{"formula": "ZnEt2 adsorbed on β-Si3N4(0001) with 6.0 NH2 and 6.0 NH per nm²", "case": "coverage 0.67 per nm², intact", "xc": "r²SCAN+rVV10", "minimum Zn-N distance between adsorbate Zn and surface N [angstrom]": 2.21, "largest Zn-C bond length change upon adsorption [angstrom]": 0.046}